Computed values

## Cs4AuCuAs2 [C2/m], +0.75% uniaxial strain along [100]
r2SCAN results
first-shell As bond distance (max.): 2.507 Å
average lateral strain: -0.329 %

## In2Ga4NP4As [P1, #1]
HSE06 results
first-shell As bond distance (max.): 2.638 Å

## MgCdGe2P3As [P1], +3% uniaxial strain along [010]
r2SCAN results
first-shell As bond distance (max.): 2.660 Å
average lateral strain: -1.026 %

## Mg2Sn2P3As [C2, #5], biaxial ε_∥ = +2.25%, (001) plane
HSE06 results
first-shell As bond distance (max.): 2.651 Å
lattice strain Δd/d_0 of the (001) planes: -1.959 %

## InAlAsSb [Pmm2, #25]
r2SCAN results
first-shell As bond distance (max.): 2.664 Å

## As2Se3 [C2/m, #12], -1.5% uniaxial deformation along [010]
r2SCAN+D3(BJ) results
first-shell As bond distance (max.): 2.852 Å
average lateral strain: 0.588 %

## Rb3BAs2 [C2/c, #15], under 1.5 GPa
HSE06 results
first-shell As bond distance (max.): 1.860 Å
ΔV/V: -7.683 %

## MoAs2 [C2/m, #12], biaxial ε_∥ = +1.6%, (001) plane
r2SCAN results
first-shell As bond distance (max.): 2.987 Å
lattice strain Δd/d_0 of the (001) planes: -0.974 %

## Ga2Al3P4As [Imm2, #44], biaxial ε_∥ = +1.2%, (010) plane
r2SCAN results
first-shell As bond distance (max.): 2.451 Å
lattice strain Δd/d_0 of the (010) planes: -0.633 %

## Na2AsPS4 [P1, #1], -1% uniaxial deformation along [001]
r2SCAN results
first-shell As bond distance (max.): 2.357 Å

## CoAsO4 [C2/m], +2.4% biaxial strain in the (100) plane
r2SCAN+D3(BJ) results
first-shell As bond distance (max.): 1.914 Å
lattice strain Δd/d_0 of the (100) planes: -1.534 %

## In3AlSb3As [Cm, #8], -1.5% uniaxial deformation along [100]
r2SCAN results
first-shell As bond distance (max.): 2.674 Å
average lateral strain: 0.395 %